Calculated properties

DFT (r2SCAN) run on MgAl2O4 spinel (Fd-3m), Pd on Al's site finished: d_min(Pd–O), q = -3 = 2.09 Å, Pd off-site displacement, q = -3 = 0.92 Å
hybrid DFT (HSE06) run on ferroelectric LiNbO3 (R3c, #161), palladium at the lithium position (PdLi) (remark: this charge state isn't settled) finished: d_min(Pd–O), q = +1 = 2.18 Å, Pd off-site displacement, q = +1 = 0.11 Å, d_min(Pd–O), q = 0 = 2.15 Å, Pd off-site displacement, q = 0 = 0.08 Å, d_min(Pd–O), q = -1 = 2.17 Å, Pd off-site displacement, q = -1 = 1.02 Å
DFT (r2SCAN) run on MgZnO2 (Pmc21), interstitial Pd, an ordered alloy finished: d_min(Pd–O), q = +3 = 2.04 Å, d_min(Pd–O), q = +1 = 2.03 Å, d_min(Pd–O), q = 0 = 2.03 Å
DFT (r2SCAN) run on tetragonal PbTiO3, interstitial palladium (Pd(i)) (remark: this charge state isn't settled) finished: d_min(Pd–O), q = +4 = 2.00 Å